Relaxed structures from a DFT study of (2,4-dimethylpentadienyl)(ethylcyclopentadienyl)ruthenium adsorbed on TiN(111), with a full layer of O in the places of the next N, and H on one O in three

They can include metastable forms and reference structures, such as a clean host or a free molecule. Learned potentials proposed many of the starting structures, and made any amorphous part.

A slab (C14H24N36O24RuTi48), relaxed in r2SCAN+rVV10 with the first 48 atoms held:
147
Lattice="10.3475 0 0 -5.1737 8.9612 0 0 0 34" pbc="T T F"
O 1.725 0 5
O 6.898 0 5
O -0.862 1.494 5
O 4.311 1.494 5
O 1.725 2.987 5
O 6.898 2.987 5
O -0.862 4.481 5
O 4.311 4.481 5
O -3.449 5.974 5
O 1.725 5.974 5
O -0.862 7.468 5
O 4.311 7.468 5
Ti 3.449 0 5.95
Ti 8.623 0 5.95
Ti 0.862 1.494 5.95
Ti 6.036 1.494 5.95
Ti -1.725 2.987 5.95
Ti 3.449 2.987 5.95
Ti 0.862 4.481 5.95
Ti 6.036 4.481 5.95
Ti -1.725 5.974 5.95
Ti 3.449 5.974 5.95
Ti -4.311 7.468 5.95
Ti 0.862 7.468 5.95
N 0 0 7.17
N 5.174 0 7.17
N 2.587 1.494 7.17
N 7.761 1.494 7.17
N 0 2.987 7.17
N 5.174 2.987 7.17
N -2.587 4.481 7.17
N 2.587 4.481 7.17
N 0 5.974 7.17
N 5.174 5.974 7.17
N -2.587 7.468 7.17
N 2.587 7.468 7.17
Ti 1.725 0 8.389
Ti 6.898 0 8.389
Ti -0.862 1.494 8.389
Ti 4.311 1.494 8.389
Ti 1.725 2.987 8.389
Ti 6.898 2.987 8.389
Ti -0.862 4.481 8.389
Ti 4.311 4.481 8.389
Ti -3.449 5.974 8.389
Ti 1.725 5.974 8.389
Ti -0.862 7.468 8.389
Ti 4.311 7.468 8.389
N 0.86 1.498 9.616
N 6.034 1.497 9.616
N -1.721 2.988 9.616
N 3.454 2.988 9.616
N 0.86 4.477 9.614
N 6.034 4.477 9.614
N -1.726 5.977 9.617
N 3.448 5.977 9.616
N -4.306 7.468 9.615
N 0.866 7.468 9.616
N -1.726 8.958 9.614
N 3.446 8.958 9.613
Ti 2.586 1.494 10.838
Ti 7.759 1.493 10.839
Ti 2.586 4.478 10.838
Ti 7.759 4.479 10.842
Ti 0 5.974 10.841
Ti 5.174 5.973 10.838
Ti 0 8.959 10.838
Ti 5.173 8.959 10.836
Ti 0 2.99 10.854
Ti 5.175 2.989 10.858
Ti -2.584 7.47 10.856
Ti 2.589 7.467 10.854
N -0.857 1.501 12.066
N 4.315 1.502 12.068
N 1.713 2.988 12.071
N 6.885 2.988 12.069
N -0.855 4.47 12.071
N 4.318 4.468 12.069
N -3.445 5.978 12.07
N 1.727 5.983 12.067
N -0.875 7.467 12.071
N 4.299 7.47 12.065
N -3.443 8.95 12.066
N 1.73 8.951 12.07
Ti 0.904 1.423 13.247
Ti 8.543 2.988 13.247
Ti 3.486 5.91 13.234
Ti 5.959 7.466 13.244
Ti 3.49 0.068 13.253
Ti 8.665 0.07 13.257
Ti 6.071 1.44 13.252
Ti 3.378 2.987 13.262
Ti 6.072 4.537 13.267
Ti 0.905 4.552 13.258
Ti -1.685 5.905 13.254
Ti 0.782 7.47 13.253
O 2.582 1.488 14.266
O 7.766 1.487 14.26
O 2.585 4.481 14.272
O 7.759 4.475 14.28
O 0 5.971 14.274
O 5.173 5.974 14.268
O 0 8.959 14.273
O 5.173 8.956 14.272
O -0.002 2.982 14.385
O 5.162 2.98 14.396
O -2.589 7.468 14.38
O 2.587 7.464 14.387
H -0.016 2.965 15.347
H -2.617 7.493 15.344
H 5.123 2.945 15.383
H 2.585 7.45 15.35
H 4.209 5.013 15.989
H 6.183 1.215 16.334
H 4.415 0.696 16.41
H 7.255 2.639 16.625
H 6.97 5.222 16.645
H 5.846 7.437 16.563
H 2.763 1.207 16.935
C 6.464 2.004 17.019
C 4.203 4.815 17.046
C 3.818 1.148 17.19
H -2.873 7.649 17.268
H 2.129 4.077 17.414
C -3.857 7.185 17.41
C 6.609 5.668 17.578
C 3.09 4.361 17.817
Ru 4.757 2.933 18.011
C 5.293 5.067 17.95
H -4.289 7.646 18.301
C 6.518 1.757 18.422
H -3.002 5.436 18.353
C 4.105 0.957 18.575
H 8.131 3.119 18.785
C 5.414 1.166 19.107
H 2.052 1.095 19.185
C 7.69 2.229 19.238
C 3.472 4.339 19.186
H 8.466 1.457 19.259
C 4.827 4.773 19.268
C 2.994 0.69 19.557
H -2.318 8.572 19.683
H 2.853 4.027 20.014
H 5.503 1.104 20.189
H 5.413 4.857 20.172
H 7.412 2.461 20.268
H 3.2 1.122 20.539

A slab (C14H24N36O24RuTi48), relaxed in r2SCAN+rVV10 with the first 48 atoms held:
147
Lattice="10.3475 0 0 -5.1737 8.9612 0 0 0 34" pbc="T T F"
O 1.725 0 5
O 6.898 0 5
O -0.862 1.494 5
O 4.311 1.494 5
O 1.725 2.987 5
O 6.898 2.987 5
O -0.862 4.481 5
O 4.311 4.481 5
O -3.449 5.974 5
O 1.725 5.974 5
O -0.862 7.468 5
O 4.311 7.468 5
Ti 3.449 0 5.95
Ti 8.623 0 5.95
Ti 0.862 1.494 5.95
Ti 6.036 1.494 5.95
Ti -1.725 2.987 5.95
Ti 3.449 2.987 5.95
Ti 0.862 4.481 5.95
Ti 6.036 4.481 5.95
Ti -1.725 5.974 5.95
Ti 3.449 5.974 5.95
Ti -4.311 7.468 5.95
Ti 0.862 7.468 5.95
N 0 0 7.17
N 5.174 0 7.17
N 2.587 1.494 7.17
N 7.761 1.494 7.17
N 0 2.987 7.17
N 5.174 2.987 7.17
N -2.587 4.481 7.17
N 2.587 4.481 7.17
N 0 5.974 7.17
N 5.174 5.974 7.17
N -2.587 7.468 7.17
N 2.587 7.468 7.17
Ti 1.725 0 8.389
Ti 6.898 0 8.389
Ti -0.862 1.494 8.389
Ti 4.311 1.494 8.389
Ti 1.725 2.987 8.389
Ti 6.898 2.987 8.389
Ti -0.862 4.481 8.389
Ti 4.311 4.481 8.389
Ti -3.449 5.974 8.389
Ti 1.725 5.974 8.389
Ti -0.862 7.468 8.389
Ti 4.311 7.468 8.389
N 0.861 1.497 9.616
N 6.034 1.497 9.617
N -1.72 2.988 9.616
N 3.454 2.987 9.616
N 0.86 4.477 9.614
N 6.034 4.477 9.614
N -1.727 5.978 9.616
N 3.448 5.979 9.616
N -4.307 7.468 9.615
N 0.866 7.469 9.616
N -1.727 8.957 9.614
N 3.447 8.958 9.614
Ti 5.172 0 10.841
Ti 2.588 1.493 10.84
Ti 7.761 1.494 10.841
Ti 2.587 4.479 10.837
Ti 7.76 4.479 10.838
Ti -0.001 5.974 10.839
Ti 5.173 5.975 10.838
Ti 5.173 8.959 10.839
Ti 0.002 2.986 10.854
Ti 5.176 2.99 10.855
Ti -2.586 7.469 10.857
Ti 2.586 7.47 10.853
N -0.86 1.503 12.067
N 4.315 1.499 12.071
N 1.712 2.989 12.067
N 6.885 2.986 12.069
N -0.857 4.471 12.07
N 4.317 4.468 12.067
N -3.445 5.983 12.068
N 1.73 5.982 12.066
N -0.875 7.468 12.068
N 4.301 7.468 12.071
N -3.444 8.948 12.069
N 1.731 8.95 12.07
Ti 0.899 1.428 13.239
Ti 6.076 4.548 13.25
Ti 3.489 5.904 13.246
Ti 0.782 7.468 13.248
Ti 3.481 0.054 13.262
Ti 8.665 0.071 13.257
Ti 6.075 1.425 13.252
Ti 3.369 2.984 13.251
Ti 8.543 2.988 13.252
Ti 0.904 4.55 13.256
Ti -1.69 5.92 13.254
Ti 5.967 7.468 13.264
O 10.346 0 14.274
O 2.581 1.49 14.267
O 7.759 1.49 14.275
O -2.586 4.477 14.27
O 2.586 4.477 14.271
O 0.005 5.969 14.261
O 5.167 5.968 14.261
O 0 8.955 14.273
O -0.001 2.985 14.387
O 5.174 2.988 14.388
O -2.593 7.463 14.405
O 2.585 7.463 14.385
H 2.575 7.456 15.347
H 0 2.981 15.351
H 5.177 3.008 15.352
H -2.619 7.441 15.392
H 1.389 0.508 16.158
H 4.115 0.88 16.152
H 7.097 5.304 16.313
H -1.451 5.708 16.365
H 5.466 5.955 16.735
H -0.268 6.983 16.836
H 3.816 2.344 17.065
C 6.488 5.786 17.065
C -1.145 6.409 17.129
C 1.615 0.347 17.2
C 4.042 1.271 17.167
H 6.181 1.575 17.316
C 2.862 0.645 17.843
C 5.376 1.093 17.877
H 5.623 0.033 17.963
H 4.845 8.567 18.039
Ru -2.839 7.427 18.064
C -4.474 8.851 18.206
C 6.645 5.494 18.452
C -1.221 6.058 18.511
H 5.372 1.52 18.882
H 4.587 5.84 18.946
C -2.421 5.54 19.081
H 0.522 7.171 19.093
C 2.712 0.357 19.229
H 5.153 4.213 19.301
C 5.439 5.27 19.323
C -0.069 6.325 19.442
H 0.594 5.454 19.468
C -3.792 8.856 19.457
H 3.481 0.46 19.981
H -2.415 5.401 20.159
H 5.617 5.553 20.362
H -4.206 8.563 20.41
H -0.4 6.529 20.462
